When Zn substituting for Al in Al2GaY (P4/mmm, tetragonal) (1 in 16) is calculated with DFT-HSE06, the density of states N(E) averaged over approximately E_F ± 0.4 eV is 0.287 states/eV per atom.
When P substituting for S (site 3 of 4) in Ti2Sn2S5Se3 (Cm) (1 in 10) is calculated with DFT-PBEsol, the density of states N(E) averaged over approximately E_F ± 0.4 eV is 0.339 states/eV per atom.
We ran DFT-r2SCAN on Zn substituting for Cu (site 2 of 2) in Cu6InSn (P-6m2, hexagonal) (1 in 18) and found that its density of states N(E) averaged over approximately E_F ± 0.4 eV is 0.264 states/eV per atom.
When a (101) slab of Ga2Ni2Sr (about 12 Å thick (on the ordered crystal's own axes), with Si for the outermost Ga) is calculated with DFT-HSE06, the calculated band gap E_g is 0.0 eV.
We ran DFT (LDA) on the (001) surface of Ba2PdO3 (Immm) (19.8 Å film) (remark: doubtful: it includes the strain energy of another functional's geometry) and found that its surface energy σ is 0.6 J/m².
When P substituting for Se in Cd3S2Se2Zn (Cmm2, orthorhombic) (1 in 8) is calculated with DFT-r2SCAN, the energy of substitution is 2.4 eV.
We ran HSE12 on the (110) facet of Ir4Ti4Zr5 (I4/m, tetragonal) (14.9 Å film) and found that its density of states N(E) averaged over approximately E_F ± 0.2 eV is 0.384 states/eV per atom.
We ran OFR2 on Zn2AlIn2MnS8 (C2/m) and found that its net spin moment is 0.3 Bohr magnetons per atom.
When clinopyroxene cobalt metagermanate is calculated with DFT-PBEsol, the net spin moment is 0.6 Bohr magnetons per atom.
When the (11-20) facet of O6Pd2Zr (P-31m, trigonal) (7.6 Å film) is calculated with r2SCAN+D3(BJ), the calculated band gap E_g is 0.2 eV.
When neutral antisite Cu on the Rh sublattice (site 2 of 5) in AlCuRh14 (P4/mmm, tetragonal) (32-atom cell, from the pure elements) is calculated with DFT-r2SCAN, the formation energy E_f is 0.5 eV.
We ran PBEsol+SOC on CoF4Mg (Cmmm, orthorhombic) (under +1% of biaxial strain in the (001) plane ({001} on the underlying tetragonal axes)) and found that its largest local magnetic moment (spin contribution) is 2.682 Bohr magnetons and its maximum absolute m_orb over all atomic sites is 0.247 Bohr magnetons.
We ran r2SCAN-L on Cd substituting for Na in GeInNa (F-43m, cubic) (1 in 8) (remark: doubtful: it includes the strain energy of another functional's geometry) and found that its energy of substitution is 1.2 eV.
When As2P3Ta5 (P-6m2, hexagonal) is calculated with rVV10, the density of states N(E) averaged over approximately E_F ± 0.4 eV is 0.183 states/eV per atom.
We ran vdW-DF3-opt2 on IrSn2 (Fm-3m, cubic) and found that its density of states N(E) averaged over approximately E_F ± 0.4 eV is 0.461 states/eV per atom.
We ran DFT-r2SCAN on Sn substituting for Nb in Mo3Nb (P4/mmm, tetragonal) (1 in 8) and found that its lattice parameter a is 4.512 Å, its unit-cell edge length c is 3.187 Å, its mean distance between the dopant and its 8 nearest neighbours is 2.811 Å and its change in average atomic volume is 0.442 %.